Computed values

Crystal & Symmetry & Functional & Remark & Energy difference ΔE with respect to the P3221 phase [meV per atom] \\
\hline
rock-salt HgS & Fm-3m & HSEsol & doubtful: it includes the strain energy of another functional's geometry & 171.7 \\